First-principles data

strontium lutetium oxide (Pnma) by r2SCAN -> ε_∞ 3.93, wavenumber of the lowest optical phonon at the Γ point 57 1/cm, ω_max(Γ) with LO–TO splitting 618 1/cm
Cu2MoO5 (C2/m) by HSE06, on the structure from r²SCAN -> ε_∞ 4.06
Mg₂SeS (P-4m2) by HSE06 -> ε_∞ 4.01, wavenumber of the lowest optical phonon at the Γ point 108 1/cm, ω_max(Γ) with LO–TO splitting 394 1/cm
hafnium(IV) oxide (Pca2₁) by r2SCAN -> ε_∞ 4.70, wavenumber of the softest optical phonon 122 1/cm, ω_max(Γ) with LO–TO splitting 789 1/cm; vs measured: HfO2 (phase not stated): electronic permittivity 4 (refractive index squared)
copper indium gallium sulfide (Cu₂InGaS₄) (I-4) by r²SCANh -> ε_∞ 6.82, wavenumber of the lowest optical phonon at the Γ point 76 1/cm, ω_max(Γ) with LO–TO splitting 375 1/cm
magnesium metagermanate (R3c) by r²SCANh -> ε_∞ 3.55, wavenumber of the lowest optical phonon at the Γ point 248 1/cm, ω_max(Γ) with LO–TO splitting 798 1/cm
cubic dysprosium sesquioxide by PBE0 -> ε_∞ 3.58, wavenumber of the lowest optical phonon at the Γ point 84 1/cm, ω_max(Γ) with LO–TO splitting 610 1/cm; vs measured: Dy2O3 (Ia-3): electronic permittivity 3.42 (optical region, evaporated thin film)